Formula	Symmetry	Case	expt.	Theory	Remark	Result
Ce2Ir3Al9	Cmcm	-	-	r2SCAN	-	heat of formation -0.9 eV per atom
KCuZrSe₃	Cmcm, No. 63	-	-	ensemble Monte Carlo (on r2SCAN's valleys corrected by HSE06)	with imaginary phonons left out, with couplings borrowed from higher states, still rising where the simulation ends	peak electron drift velocity 0.61 10⁷ cm/s
platinum sesquisulfide	R-3m, No. 166	-	-	r2SCAN+rVV10	-	volume per atom 18 Å³ per atom
Y₃InN₂	P6₃/mmc, No. 194	-	-	r2SCAN	without scattering by electrons; metallic, and in good metals electrons carry most of the heat; the lattice part leaves out scattering by electrons, so may be too high	electronic thermal conductivity at 300 K from the Wiedemann–Franz law (PBEsol) 27.00 W/(m·K); BTE-calculated LTC along the a axis at 300 K using r2SCAN 6.15 W/(m·K); lattice thermal conductivity along the b axis at 300 K (BTE, r2SCAN) 6.15 W/(m·K); κph ∥ c (300 K, BTE, r2SCAN) 3.40 W/(m·K); direction-averaged phonon thermal conductivity of the isotopically pure crystal at 300 K from the Boltzmann transport equation with r2SCAN 5.24 W/(m·K); lattice thermal conductivity along the most conductive direction at 300 K (BTE, r2SCAN) 6.15 W/(m·K)
SrSeO4	I41/a	-	-	BSE on r2SCAN	-	O K-edge linear dichroism 0.91 Mb; BSE core-exciton binding energy of the first O K-edge peak 3.2 eV
YZn2SbO6	R3	-	-	r2SCAN	-	net magnetization 0.0 μ_B/atom
K₂Cu(CO₃)₂	Fdd2, No. 43	-	density 2.79 g/cm³ (single crystal)	r2SCAN+U	-	D_calc 2.82 g/cm³; energy above the lowest-energy combination of other phases -35 meV atom⁻¹
CuHgMn2O6	C2/m	-	-	r2SCAN+U	-	min ω_opt(Γ) 71 cm-1
rankinite (tricalcium disilicate)	-	-	density 2.988 g/cm³ (298 K)	r2SCAN	-	D_calc 2.98 g/cm³; energy above the lowest-energy combination of other phases 5 meV atom⁻¹; cohesive energy 6.26 eV per atom
Be₂GeSiP₄	I-4, No. 82	-	-	a thermal average over PBEsol's bands (fitted to HSE06's)	-	m*_cond (electrons, HSE06 bands) 0.389 m0
ThHf₂Co₉	R-3m, No. 166	u: 10.0, j: 1.2, double counting: fixed, bands: r2scan, kelvin: 600	-	r2SCAN+DMFT at 600 K with U = 10 eV, J = 1.2 eV and a fixed double counting	-	resistivity change with the assumed scattering rate scaled by 0.1 34 %; κe(600 K) from paramagnetic DMFT 16.3 W/(m·K)
HgIn4P4S	R3m	temperature: 300, mass of: Hg, mass: 114.8	-	Boltzmann equation in r2SCAN, with Hg's mass set to 114.8	-	directionally averaged κL at 300 K from the r2SCAN phonon BTE with one element's mass altered 4.94 W/(m·K); lattice thermal conductivity along the most conductive direction at 300 K (BTE, r2SCAN, atomic mass of one element changed) 6.34 W/(m·K); smallest principal component of the lattice thermal conductivity tensor at 300 K from the Boltzmann transport equation with r²SCAN and a modified mass for one element 2.15 W/(m·K); lattice thermal conductivity anisotropy κ_max/κ_min at 300 K with one element's mass changed (BTE, r2SCAN) 2.94; isotopically pure average lattice thermal conductivity at 300 K (r2SCAN, BTE, one element's mass changed) 4.96 W/(m·K); average frequency-normalised phonon broadening at 300 K from Boltzmann transport in r2SCAN with a modified mass for one element 1.86 %
Cs2LiGa3F12	R-3m	(01-12) surface	-	r2SCAN	-	surface energy σ 0.5 J/m²
Sc6AsSe5	C2/m	-	-	r2SCAN	-	heat of formation -1.8 eV per atom
Tb₂ZrSe₅	Pnma, No. 62	(001)-oriented surface	-	r2SCAN	4f levels left out	ionisation energy 6.0 eV
Pb₂TeS	R-3m, No. 166	(21-34)-oriented surface	-	r2SCAN	-	surface energy σ 0.2 J/m²
Sc₆ZnTe₂	P-62m, No. 189	gap: HSE06, wavelength: 248, period: 100, width: 30, height: 225	-	Meep, on r2SCAN	-	WGP extinction ratio at 248 nm 50.8 dB; wire-grid polarizer transmittance at 248 nm 30 %
barium pentatitanate	P2₁/c, No. 14	-	-	HSE06, on the structure from r2SCANh	-	ε∞ (HSE06) 4.90
TaNiAs	Pnma, No. 62	-	-	LDA	-	computed E_gap 0.0 eV
Ca₂Sn₃O₈	C2/m, No. 12	-	-	Meep, on r2SCAN with the gap of HSE06	-	WGP extinction ratio at 248 nm 1.9 dB; wire-grid polarizer transmittance at 248 nm 92 %
Ba₂P₇Br	P2₁/m, No. 11	-	-	r2SCAN+rVV10	-	modulus of rigidity 19 GPa; E-modulus 49 GPa
BaP₃	C2/m, No. 12	-	-	r2SCAN	-	volume per atom 25 Å³ per atom
CrFe₁₄Si	Cmmm, No. 65	-	-	r2SCAN+DMFT at 600 K with a fixed double counting	-	resistivity change with the assumed scattering rate scaled by 0.1 9 %; paramagnetic PF (DMFT, 600 K) 0.2 μW/(cm K²); κe(600 K) from paramagnetic DMFT 16.3 W/(m·K)
Sc₄AsS₃	I4/mmm, No. 139	-	-	r2SCAN	-	r2SCAN Fermi-surface spread of the superconducting gap Δk, including any spin-orbit correction 77 %; clean-limit London penetration depth (r2SCAN, with any spin-orbit correction) 45 nm; clean-limit coherence length (r2SCAN, with any SOC correction) 372 nm; λ⟨ω²⟩ (r2SCAN, with any SOC correction) 256 meV²; ωln 19.9 meV
Ba6Bi3O2	I4/mmm	-	-	r2SCAN, intrinsic part, bands filled at 300 K	-	r2SCAN spin Hall conductivity with spin polarization parallel to the spin current 86 ħ/e S/cm; intrinsic spin Hall conductivity calculated with r²SCAN 149 ħ/e S/cm
octalithium silicate	P6₃cm, No. 185	-	-	HSE06	without LO-TO splitting	highest optical phonon frequency at Γ 946 cm-1
Ti₂VO₅	C2/c, No. 15	-	-	Boltzmann equation in the hybrid HSE06	-	relative coherence contribution to the lattice thermal conductivity at 300 K (BTE, HSE06) 7.08 %; mode-averaged phonon linewidth normalized by frequency at 300 K with the HSE06 hybrid functional 2.2 %
Ca₂MnTiO₅	Ima2, No. 46	-	-	r2SCAN+U	-	heat of formation -3.1 eV per atom
Sr₆CdHf(BO₃)₆	R-3, No. 148	-	-	HSE06	-	computed smallest direct gap 6.09 eV; computed SOC-corrected band gap 6.01 eV
Y₂SiP	Cmcm, No. 63	(101)-oriented surface	-	r2SCAN	-	surface energy σ 0.9 J/m²
MgBeTe2	I-42d	-	-	strained cells' stresses (r2SCAN+rVV10)	-	longitudinal modulus CL as entered in AMSET 79 GPa
HfTi₂Sb	Cmcm, No. 63	-	-	r2SCAN	-	modulus of rigidity 41 GPa; E-modulus 111 GPa